[r²SCAN] alpha-quartz silicon dioxide (No. 154), gallium–sulfur defect pair (Ga_Si–S_O), charge +1, atom: S with 1 O at 1.65 Å, 1 Si at 2.25 Å and 1 Ga at 2.34 Å, part of the defect: Bader charge of S (ground state) = 0.03 e
[r²SCAN] 2H-WS2 (P63/mmc), Ta on W's site, 2H polytype, at the measured lattice, charge -1: Bader charge of S (mean over 6 atoms 2.4 Å from the defect's centre) = -0.75 e, Bader charge of W (mean over 6 atoms 3.2 Å from the defect's centre) = 1.32 e, Bader charge of S (mean over 3 atoms 4.0 Å from the defect's centre) = -0.69 e